First-principles data

PET-OMat-S+D3(BJ) (machine-learned potential) run on CdI2-type tin diselenide, at 4 gigapascals (remark: without LO-TO splitting) finished: top zone-centre optical mode = 240 cm^-1